At the HSE06 hybrid DFT level, orthorhombic Cs2Cd3Se4 in #72 shows a theoretical min. direct gap of 2.59 eV.